At the GGA-PBEsol level, NiGaSn (space group F-43m) shows a theoretical density of 8.02 g/cm^3, an energy relative to competing phases of 37 meV/atom and a DOS(E$_{F}$) of 0.34 per eV per atom. According to r2SCAN+rVV10, the (01-12) surface of In2Te (space group P-3m1) has an E$_{vac}$ − E$_{F}$ of 3.80 eV. According to r²SCAN, manganese titanate-I (temperature: 300) has a four-phonon contribution to the total scattering rate of heat-carrying phonons at 300 K (BTE, r2SCAN) of 5.9 % and a cutoff MFP giving half of the total lattice thermal conductivity at 300 K by the BTE with the r2SCAN meta-GGA of 44.1 nm. According to DD-r2SCANH with spin-orbit coupling, monoclinic Ta$_{2}$O$_{2}$(Se$_{2}$O$_{5}$)(SeO$_{3}$)$_{2}$ (space group Pc) has a calculated electronic band gap of 4.93 eV.